{"compound": "HfSnTe3S", "space_group": "Pm", "method": "LAK", "remark": "doubtful: it includes the strain energy of another functional's geometry", "enthalpy of mixing ΔH_mix from the P2/m end members HfSnS4 and HfSnTe4 [meV per atom]": -38.60}
{"compound": "HfSnTe2S2", "space_group": "P2/m", "method": "LAK", "remark": "doubtful: it includes the strain energy of another functional's geometry", "enthalpy of mixing ΔH_mix from the P2/m end members HfSnS4 and HfSnTe4 [meV per atom]": -19.07}